Calculated properties

amorphous Si4O5N2, reaction Si-O + HCl → Si-Cl + H-O of one molecule with one Si-O bond, at one 1.61 Å bond picked as typical, with the attacked Si bonded to 2 O and 2 N, and the leaving O to 2 Si at an angle of 167° to the bond | PBE0-D3(BJ) on r2SCAN+rVV10 geometries (remark: a learned potential made the glass; the highest of 2 saddles; a higher saddle may lie on the way) | theoretical Γ-point band gap of the cell at the transition state: 6.07 eV
amorphous HfSiO4, reaction Si-O + NH3 → Si-NH2 + H-O of one molecule with one Si-O bond, at one 1.59 Å bond picked as typical, with the attacked Si bonded to 4 O, and the leaving O to 1 Si and 1 Hf at an angle of 157° to the bond | PBE0-D3(BJ) on r2SCAN+rVV10 geometries (remark: a learned potential made the glass) | theoretical E_LUMO − E_HOMO at Γ for the starting cell without the molecule: 6.72 eV | theoretical zone-centre energy gap of the cell before the neighbouring molecule reacts: 6.84 eV
glassy SrTiO3, reaction Ti-O + HCl → Ti-Cl + H-O of one molecule with one Ti-O bond, one typical site, d(Ti–O) = 1.8 Å, ∠Ti–O–X = 109°, 114° and 124° to this bond, attacked Ti coordination 4 O, leaving O coordination 1 Ti + 3 Sr | PBE0-D3(BJ) on r2SCAN+rVV10 geometries (remark: a learned potential made the glass; the molecule falls apart with no barrier; the attacked bond doesn't fully break) | theoretical cell bandgap at the Γ point after the reaction: 5.49 eV
glassy Y2O3, reaction Y-O + HCl → Y-Cl + H-O of one molecule with one Y-O bond, one bond chosen for a low-lying TS, d(Y–O) = 2.19 Å, ∠Y–O–Y = 113° and 124° from this bond, 6 O on the attacked Y, 3 Y on the leaving O | PBE0-D3(BJ) on r2SCAN+rVV10 geometries (remark: a learned potential made the glass; the molecule falls apart with no barrier; the attacked bond doesn't fully break) | theoretical cell bandgap at the Γ point after the reaction: 5.94 eV
glassy WO3, reaction W-O + HF → W-F + H-O of one molecule with one W-O bond, at one 1.71 Å bond picked for a low transition state, with the attacked W bonded to 5 O, and the leaving O to 1 W | PBE0-D3(BJ) on r2SCAN+rVV10 geometries (remark: a learned potential made the glass; its cells are open ones, with large voids; the attacked bond doesn't fully break; a higher saddle may lie on the way) | theoretical Γ-point band gap of the cell at the transition state: 4.39 eV
glassy La2Hf2O7, reaction La-O + NH3 → La-NH2 + H-O of one molecule with one La-O bond, single typical site, bond length 2.55 Å, first shell of target La: 8 O, of leaving O: 1 Hf and 3 La, angles to the bond at O: 90°, 102°, 103° | PBE0-D3(BJ) on r2SCAN+rVV10 geometries (remark: a learned potential made the glass) | theoretical E_LUMO − E_HOMO at Γ for the starting cell without the molecule: 6.05 eV | theoretical cell bandgap at the Γ point after the reaction: 5.90 eV
amorphous Si52N56H16 (a model of Si-rich SiN:H at 13 at.% H concentration), reaction Si-H + NH3 → Si-NH2 + H2 of one molecule with one Si-H bond, at one 1.49 Å bond picked for a low product, with the attacked Si bonded to 1 H, 2 N and 1 Si, and the leaving H to 1 Si | PBE0-D3(BJ) on r2SCAN+rVV10 geometries (remark: the glass is a bond-switching model) | theoretical E_LUMO − E_HOMO at Γ for the starting cell without the molecule: 4.08 eV | theoretical zone-centre energy gap of the cell before the neighbouring molecule reacts: 4.13 eV | theoretical Γ-point band gap of the cell at the transition state: 4.12 eV | theoretical cell bandgap at the Γ point after the reaction: 4.08 eV
glassy Y2Si2O7, reaction Si-O + HF → Si-F + H-O of one molecule with one Si-O bond, one reaction site chosen for a low transition state: 1.57 Å bond, attacked Si 4-fold coordinated by O, leaving O linked to 1 Si and 2 Y, making angles of 125° and 140° with the bond | PBE0-D3(BJ) on r2SCAN+rVV10 geometries (remark: a learned potential made the glass) | theoretical E_LUMO − E_HOMO at Γ for the starting cell without the molecule: 6.71 eV | theoretical zone-centre energy gap of the cell before the neighbouring molecule reacts: 6.66 eV